Simulation summary

1. wurtzite zinc monoxide, Ag incorporated on the Zn sublattice (Ag_Zn), charge -1: r2SCAN meta-GGA (remark: rough, as an atom is too loosely held to be harmonic) bond-stretching force constant k between Ag and its nearest O neighbor 3.2 eV/Å², k_stretch(Ag–O) for the 2nd–4th closest O atoms to Ag 3.3 eV/Å²